DFT results

With GGA-PBEsol, we obtain for ordered CsSn0.5Ge0.5Br2Cl (space group Pmmm, no. 47) (remark: doubtful: the cell and its end members may not have kept one structure) an energy of mixing from Cs2SnGeBr6 and Cs2SnGeCl6 in the P4/mmm structure of 8.857 meV/atom.

With PET-OMat-S (machine-learned potential), we obtain for ordered CsSn0.5Ge0.5Br0.5Cl2.5 (space group Pmmm, no. 47) (remark: doubtful: the cell and its end members may not have kept one structure) an energy of mixing from Cs2SnGeBr6 and Cs2SnGeCl6 in the P4/mmm structure of -2.029 meV/atom.